Computed values

- NbV2S (131) surface [Cmcm]: r2SCAN workfunction 3.9 eV
- HfO [C2/m], spin polarisation off: r2SCAN heat of formation -2.8 eV atom⁻¹
- Zn2AsN3 [Cmc21]: r2SCAN shear modulus G 88 GPa, E-modulus 226 GPa
- ZrRh4Ir [Cmmm]: r2SCAN heat of formation -0.5 eV atom⁻¹
- Nb8C [P21/m]: r2SCAN net spin moment 0.0 μ_B/atom
- Cu2O3 [C2/m]: r2SCAN heat of formation -0.5 eV atom⁻¹
- Sc2Te2Se [P3112]: r2SCAN+rVV10 calculated band gap Eg 0.3 eV
- Fe2CoSb3 [P63/mmc], (21-30) surface: r2SCAN surface energy σ 1.0 J m⁻²